First-principles data

DFT-HSE06 predicts that the (F$_{O}$–Zn$_{Al}$) defect complex in sapphire (aluminium oxide) (charge +1, spin 1/2, about C1 symmetry, nucleus: Zn with 4 O at 1.88 to 2.17 Å, part of the defect, 2.4 Å from the atom with the most spin) (remark: the isotropic part lacks core polarization) has an isotropic ⁶⁷Zn hyperfine coupling a of -20.8 MHz and an axial ⁶⁷Zn hyperfine coupling b (A∥ = a + 2b) of -3.17 MHz.

DFT-HSE06 gives Zn$_{Sn}$ in rutile tin(IV) oxide (charge 0, spin 1, about C2v symmetry, nucleus: Zn with 4 O at 1.98 to 2.08 Å, part of the defect, 2.32 Å from the atom with the most spin) (remark: a lower, rearranged state exists; the isotropic part lacks core polarization) an isotropic ⁶⁷Zn hyperfine coupling a of -3.97 MHz and an axial ⁶⁷Zn hyperfine coupling b (A∥ = a + 2b) of 0.12 MHz.

DD-PBE0 on HSE06 geometries gives Re$_{Zn}$ in wurtzite zinc monoxide (space group P6$_{3}$mc) (charge +2, spin 3/2, about Cs symmetry, nucleus: Zn with 4 O at 1.96 to 2.07 Å, 3.47 Å from the atom with the most spin, mean of 2 alike) (remark: the isotropic part lacks core polarization) an isotropic ⁶⁷Zn hyperfine coupling a of 3.67 MHz and an axial ⁶⁷Zn hyperfine coupling b (A∥ = a + 2b) of 0.26 MHz.

r²SCAN on HSE06 geometries predicts that the (Si$_{In}$–Zn$_{In}$) defect complex in bixbyite indium sesquioxide (space group Ia$\bar{3}$) (charge +1, spin 1/2, on the In site with 6 O at a mean 2.19 Å and the In site with 6 O at a mean 2.19 Å, about C1 symmetry, nucleus: Zn with 5 O at 2.03 to 2.21 Å, part of the defect, 4.54 Å from the atom with the most spin) (remark: a lower, rearranged state exists; the isotropic part lacks core polarization) has an isotropic ⁶⁷Zn hyperfine coupling a of -0.74 MHz and an axial ⁶⁷Zn hyperfine coupling b (A∥ = a + 2b) of 0.13 MHz.

r²SCAN on HSE06 geometries predicts that Zn on Al's site next to Zn on Al's site in wurtzite AlN (space group P63mc) (charge -1, spin 1/2, about Cs symmetry, nucleus: Zn with 4 N at 1.97 to 2.10 Å, part of the defect, 2.1 Å from the atom with the most spin) (remark: the isotropic part lacks core polarization) has an isotropic ⁶⁷Zn hyperfine coupling a of -36.3 MHz and an axial ⁶⁷Zn hyperfine coupling b (A∥ = a + 2b) of 7.46 MHz.